compound, case, method, remark, result
bare RuAl(110), "surface Ru atom (bonded to H, 6 Al and 4 Ru; level with the adsorbate-free surface's top heavy atom) beside intact adsorbed (2,4-dimethylpentadienyl)(ethylcyclopentadienyl)ruthenium, coverage 1.00 per nm²", RPBE ΔSCF on r2SCAN+rVV10 geometries, "its lab check passed, but had no case like this; partly dissociated, with a bond stretched by over 18%", ruthenium 3d5/2 core-electron binding energy shift (ΔCEBE) from the same level in the substrate -0.20 eV
2×1-reconstructed Ge(100) slab with both atoms of every dimer singly H-terminated, "Ru atom (in HO3Ru; bonded to 3 O, and to 2 Ge of the surface) of reacted RuO4 (split into GeHO3Ru (with GeH from the slab, on Ge) and O (on Ge)), areal coverage of 0.78 per square nanometer", PBEsol ΔSCF on r2SCAN+rVV10 geometries, "not checked against measurements; other products may be lower; less sure, as electrons probably drifted into a level that the hole pulls down; less sure for a transition metal in a compound", Ru 3d5/2 CLS relative to Ru coordinated to 4 O in an isolated RuO4 molecule -8.36 eV
pristine Mo(110), "Ru atom (bonded to 6 C, and to 4 Mo of the surface) of intact adsorbed RuCp2, areal coverage of 0.89 per square nanometer", PBEsol ΔSCF on r2SCAN+rVV10 geometries, "not checked against measurements; partly dissociated, with a bond stretched by over 18%; less sure for a transition metal in a compound", "core-level Ru 3d5/2 binding-energy shift (relative to Ru bonded to 10 C in gaseous RuCp2, after adding the adsorbate-free surface's work function) -1.22 eV"
clean (111)-oriented Cu2O surface, "Ru atom (bonded to 10 C) of intact adsorbed Ru(EtCp)2, areal coverage of 0.81 per square nanometer", PBEsol ΔSCF on r2SCAN+rVV10 geometries, "not checked against measurements; another termination may be more stable; the surface is metastable, as it has a lower form; less sure, as electrons probably drifted into a level that the hole pulls down; less sure for a transition metal in a compound", core-level Ru 3d5/2 binding-energy shift (relative to Ru bonded to 10 C in gaseous Ru(EtCp)2) 0.05 eV
pristine Pd(111), "Ru atom (bonded to 7 C, and to 3 Pd of the surface) of intact adsorbed Ru(EtCp)2, areal coverage of 0.95 per square nanometer", RPBE ΔSCF on r2SCAN+rVV10 geometries, "not checked against measurements; partly dissociated, with a bond stretched by over 18%; less sure for a transition metal in a compound", "core-level Ru 3d5/2 binding-energy shift (relative to Ru bonded to 10 C in gaseous Ru(EtCp)2, after adding the adsorbate-free surface's work function) -0.50 eV"